Computed values

According to r2SCAN+D3(BJ)-ATM, AsIn3Sb2 (space group P3m1) has an enthalpy of formation of -0.23 eV per atom.

According to PET-OMat-S (machine-learned potential), GeIrRuSi (space group P21) has a G_VRH of 43.71 GPa, an E_VRH of 119.2 GPa, a Poisson's ratio (Voigt–Reuss–Hill average) of 0.364, a v_L (polycrystal) of 4.247 km/s, a polycrystalline transverse sound velocity of 1.966 km/s and a Θ_D (elastic) of 270.6 K.